First-principles data

freestanding (101)-oriented Hf0.5Zr0.5O2 thin film 4 cation layers thick, cut from the ferroelectric orthorhombic Pca2_1 phase, P ∥ c, alternating Hf/Zr planes, 1 × (OH⁻ on the P+ face, H⁺ on the P− face) adsorbed per 37 Å² by r2SCAN+rVV10 (remark: not checked against measurements) → surface excess stress parallel to the cell edge of length 5.04 Å (positive values indicate tension) 0.10 N/m, diagonal component of the surface stress tensor perpendicular to the 5.04 Å lattice vector (tension taken as positive) 3.08 N/m, magnitude of the surface shear stress along the 5.04 Å cell edge 0.94 N/m
freestanding (110)-oriented HfO2 thin film 8 cation layers thick, cut from the ferroelectric orthorhombic Pca2_1 phase, top and bottom surfaces each losing 3 O per 36 Å² cell and gaining 2 F per O lost, polar direction c by r2SCAN+rVV10 (remark: not checked against measurements; it may have no barrier to the lower form; only metastable) → surface excess stress parallel to the cell edge of length 5.04 Å (positive values indicate tension) -1.14 N/m, diagonal component of the surface stress tensor perpendicular to the 5.04 Å lattice vector (tension taken as positive) -2.00 N/m, magnitude of the surface shear stress along the 5.04 Å cell edge 0.01 N/m